Computed values

(110)-oriented SnGeO4 surface in #109, t_film = 9.2 Å by rev-vdW-DF2 → calculated Eg 1.87 eV
(11-20)-oriented TiTaNb2C3 surface in #160, t_film = 7.8 Å by hybrid DFT (HSE06) → calculated Eg 0.00 eV
Ti4Ru in #2 by WC → calculated Eg 0.00 eV
Ir5InGa4 in P4/mmm, (110) surface, 8.5 Å film by hybrid DFT (HSE06) → calculated Eg 0.00 eV
(100)-oriented Ag4Cu3 surface in #12, t_film = 9.4 Å by HSEsol → calculated Eg 0.00 eV
Co6LiZnGa4 in #139 by hybrid DFT (HSE06) → calculated Eg 0.00 eV
FeRu4CoAl6 in Amm2 by hybrid DFT (HSE06) (remark: not the ground state) → calculated Eg 0.00 eV
Ba2CuN2 in #139 by HSE12s → calculated Eg 0.00 eV
AgCu5 in #65 by HISS → calculated Eg 0.00 eV
GeGaF5 in C2/c by HLE17 → calculated Eg 4.96 eV
(110)-oriented Co2GaAl surface in #225, t_film = 8.0 Å by hybrid DFT (HSE06) → calculated Eg 0.00 eV
RbAgH2Br4 in I222 by HISS → calculated Eg 4.80 eV
CrB-type vanadium monoboride by DFT (LDA) → calculated Eg 0.00 eV [expt.: band gap = 0 eV (metallic, no gap)]
AsTe2 in #12 by DFT-PBEsol → calculated Eg 0.00 eV
Ga5N2P2As in #44 by HISS → calculated Eg 1.72 eV
Ir2Ni8Zn in C2/m, (001) surface, 10.9 Å film by HISS → calculated Eg 0.00 eV
Al4CS4 in #36 by hybrid DFT (HSE06) → calculated Eg 3.57 eV
(010)-oriented Ca2PdCuAl4 surface in #38, t_film = 10.4 Å by hybrid DFT (HSE06) → calculated Eg 0.00 eV
MgAgP in #216 by HSE12s → calculated Eg 0.81 eV
Y5RuCu4, (110) slab, about 7 Å thick, with silver in place of the outermost copper by hybrid DFT (HSE06) → calculated Eg 0.00 eV
Nb10AgAu in C2/m by vdW-DF2 → calculated Eg 0.00 eV
Na3LiB4C4 in P-6m2 by evGW@r2SCAN → calculated Eg 0.71 eV
Ag2GeS2Te in Imm2, (010) surface, 5.9 Å film by r2SCAN+D3(BJ) → calculated Eg 0.70 eV
Ti4CSb2 in #139 by PBEsol+DMFT → calculated Eg 0.00 eV